First-principles data

1. Cd5SeTe4 [#160], As_Te (site 1 of 4), 1 in 16: LDA calculated energy gap between occupied and unoccupied states 0.000 eV
2. GaInN2 [#156], V_In^{0}, 36-atom cell, from the pure elements: PET-OMat-S (machine-learned potential) E_f 5.81 eV